{"compound": "m-HfO2", "system": "C_O-W_Hf complex, most stable geometry for each charge state", "method": "DFT-r2SCAN", "remark": "the supercell may bias an open shell's anisotropy; not checked against measurements", "strain derivative of the defect formation energy, dE_f/dε, for biaxial tension in the (001) plane, q = -1, EF at the VBM [meV/%]": 16, "strain derivative of the defect formation energy under uniaxial tension along [100], charge state -1, Fermi level at the VBM [meV/%]": -52}